Q: What does DFT-LDA give for CsKC8N6 (space group Cm, No. 8) (remark: doubtful: it includes the strain energy of another functional's geometry)?
A: The mixing energy relative to KC4N3 and CsC4N3 in the P-1 structure is 2.071 meV atom⁻¹.